Calculated properties

Compound	Space group	System	Functional	Remark	Result
Be4IrAl	F-43m	-	PET-OMAD-S (machine-learned potential)	without LO-TO splitting	highest optical phonon frequency at Γ 773 cm⁻¹
AlN (aluminium nitride)	-	[0001] axis strained uniaxially by -1%	LDA	-	energy relative to the unstrained structure 1.036 meV/atom; uniaxial stress σ (positive in tension) -3.228 GPa
HfTiAuCu	P4mm	-	LDA	-	E_form -0.35 eV per atom
YScP	I4/mmm	-	LDA	-	density of states within about 0.4 eV of the Fermi energy 1.121 states/eV per atom
Zn2GaNO2	Cmc2_1	-	PBEsol	-	aggregate shear-wave velocity V_S 3.133 km/s; θ_D from the mean sound velocity 461.4 K
CuHf3N4	Pm-3m	-	PBEsol	-	volume 11.0 Å³/atom
Cd5OS4	I-4m2	-	PBEsol	-	electron effective mass m* 0.09 m_0
Mo2CoB2	Immm	-	rev-vdW-DF2	-	calculated electronic band gap 0.00 eV
KNaLi2Be4Sb2P2	Cm	-	r²SCAN	doubtful	static k value 13.2
Sn2GeSi5	Cmm2	-	r²SCAN	-	hole effective mass (harmonic mean over directions) 0.159 m_0
GaAl4As5	I-4	-	r²SCAN	-	lowest zone-center optical phonon frequency (negative if imaginary) 108.6 cm⁻¹; directionally averaged lattice thermal conductivity κ_L at 300 K 46.66 W m⁻¹ K⁻¹; κ_L perpendicular to c at 300 K 47.16 W m⁻¹ K⁻¹; lattice contribution to the c-axis thermal conductivity at 300 K 45.65 W m⁻¹ K⁻¹; isotropic average of the lattice thermal conductivity tensor at 300 K in the absence of isotopic disorder 47.25 W m⁻¹ K⁻¹
YBiV2O8	I-4m2	-	HSE06	-	volume 13.8 Å³/atom
Ba3BiO	Pm-3m	-	LDA	-	density of states within about 0.2 eV of the Fermi energy 0.488 states/eV per atom
Mo5Sn	Cmmm	-	PBEsol	-	calculated electronic band gap 0.00 eV
Ti3Sn	Pm-3m	+1.6% biaxial (001) strain at constant perpendicular cell length	WC	-	density of states within about 0.2 eV of the Fermi energy 1.500 states/eV per atom; avg. Fermi velocity v_F 1.955 10⁵ m/s; energy relative to the unstrained structure 5.486 meV/atom; average in-plane stress (tensile positive) 3.758 GPa
Sn2Si2CGe3	Amm2	-	r²SCAN	-	volume 21.9 Å³/atom